First-principles data

Q: What does DFT-r2SCAN give for tetragonal Au5Mg4Ca (#123)?
A: The E_form is -0.64 eV atom⁻¹.

Task: estimate the DFT-r2SCAN result for tetragonal IrMnZr2 (#123).
Answer: E_form -0.48 eV atom⁻¹

Q: What does DFT-r2SCAN give for cubic Ga2Co21B6 (#225)?
A: The E_form is -0.11 eV atom⁻¹.

Q: What does DFT-r2SCAN give for tetragonal Ga3PdNi2 (#123)?
A: The E_form is -0.41 eV atom⁻¹.